{"compound": "Ti2TaRh3", "space_group": "#123", "system": "neutral Ta antisite on the Rh site (next to 4 Rh, 4 Ta and 4 Ti), 24-atom supercell, referenced to the pure elements", "method": "r²SCAN", "ΔE_f [eV]": 1.9}
{"compound": "K3Ta2PbO9", "space_group": "#164", "system": "neutral K vacancy (site 1 of 2), 30-atom supercell, referenced to the pure elements", "method": "PBEsol", "ΔE_f [eV]": 4.9}
{"compound": "Ti5Ge3", "space_group": "#69", "system": "neutral Ge vacancy (9-fold site), supercell of 32 atoms, under titanium-rich conditions", "method": "HSE06", "remark": "doubtful: it includes the strain energy of another functional's geometry", "ΔE_f [eV]": 1.3}
{"compound": "Ba4Mg2RhCu", "space_group": "#187", "system": "neutral Mg vacancy (next to 3 Rh), 32-atom supercell, referenced to the pure elements", "method": "HSE06", "remark": "doubtful: it includes the strain energy of another functional's geometry", "ΔE_f [eV]": 0.8}
{"compound": "Ga4Al2P3Sb3", "space_group": "Pm", "system": "neutral P vacancy (site 1 of 3), 24-atom cell, from the pure elements", "method": "LDA", "remark": "doubtful: it includes the strain energy of another functional's geometry", "ΔE_f [eV]": 3.2}
{"compound": "TiMo7", "space_group": "P4/mmm", "system": "neutral Ti vacancy, 32-atom cell, Mo-rich", "method": "r2SCAN+SOC", "remark": "doubtful: it includes the strain energy of another functional's geometry", "ΔE_f [eV]": 3.5}
{"compound": "La2PdNi3As4", "space_group": "#115", "system": "neutral La vacancy, 30-atom supercell, referenced to the pure elements", "method": "r2SCAN+rVV10", "remark": "doubtful: it includes the strain energy of another functional's geometry", "ΔE_f [eV]": 5.1}
{"compound": "CaPd6Cu6", "space_group": "#12", "system": "neutral Cu vacancy (site 2 of 2), 26-atom supercell, referenced to the pure elements", "method": "HSE06", "remark": "doubtful: it includes the strain energy of another functional's geometry", "ΔE_f [eV]": 1.1}
{"compound": "HfSbTe", "space_group": "C2/m", "system": "neutral Te vacancy, 30-atom cell, from the pure elements", "method": "PBEsol", "ΔE_f [eV]": 3.2}
{"compound": "NiAgCu2", "space_group": "I4/mmm", "system": "neutral Cu-on-Ag antisite, 32-atom cell, from the pure elements", "method": "HSE06", "remark": "doubtful: it includes the strain energy of another functional's geometry", "ΔE_f [eV]": -0.4}
{"compound": "Sc4AgZn2Al", "space_group": "#166", "system": "neutral Al vacancy, 32-atom supercell, referenced to the pure elements", "method": "HSE06", "remark": "doubtful: it includes the strain energy of another functional's geometry", "ΔE_f [eV]": 2.1}
{"compound": "Hf4Mn", "space_group": "I4/m", "system": "neutral C interstitial, 25-atom cell, Hf-rich", "method": "r2SCAN+rVV10", "ΔE_f [eV]": -1.7}